Simulation summary

LC-ωPBE predicts that the (Ge)(O)(Si)Si dangling-bond center, with the DB on the central Si, near the SiO2/Si0.5Ge0.5(001) interface (Si0.5Ge0.5 coherently strained to Si) (0.7 Å into the Si0.5Ge0.5 from interface 2, total charge 0, reaction: Si• + H2 → Si-H + H) (remark: one path at one site in one model; the same calculation in HSE06 missed its lab check) has a ΔE_rxn (separated reactants → separated products) of 1.10 eV.
r2SCAN+rVV10 predicts that a Si dangling bond (backed by two O and one Si) near the interface of SiO2 on Si(110) (1.4 Å into the amorphous SiO2 from interface 1, total charge 0, reaction: Si• + HF → Si-F + H) (remark: one path at one site in one model; not checked against measurements) has a ΔE_rxn (separated reactants → separated products) of -0.77 eV.
RPBE gives an N(Si)2 dangling-bond defect near the interfaces of Si3N4 with the polar faces of GaN (2.7 Å into the amorphous Si3N4 from interface 1, the Ga face, (0001), of GaN against Si3N4, total charge 0, reaction: N• + H2 → N-H + H) (remark: one path at one site in one model; not checked against measurements) a ΔE_rxn (separated reactants → separated products) of 0.26 eV.
r2SCAN+rVV10 predicts that a Si dangling bond (backed by three Si, a centre of the Pb family) near the interface of Si4O5N2/Si(001) interface (0.9 Å into the Si from interface 1, total charge 0, reaction: Si• + H2 → Si-H + H) (remark: one path at one site in one model; the same calculation in HSE06 missed its lab check) has a ΔE_rxn (separated reactants → separated products) of 1.44 eV.
HISS predicts that a Si dangling bond (backed by three Si, a centre of the Pb family) near the interface of SiO2 on Si0.75Ge0.25(110) strained to the silicon lattice (0.7 Å into the Si0.75Ge0.25 from interface 2, total charge 0, reaction: Si• + HF → Si-F + H) (remark: one path at one site in one model; not checked against measurements) has a ΔE_rxn (separated reactants → separated products) of 0.48 eV.
r2SCAN predicts that a Ge dangling bond (backed by three Ge) near the interface of GeO2 on Ge(111) (1.0 Å into the Ge from interface 1, total charge 0, reaction: Ge• + H2 → Ge-H + H) (remark: one path at one site in one model; may include a change elsewhere in the stack; not checked against measurements) has a ΔE_rxn (separated reactants → separated products) of 1.59 eV.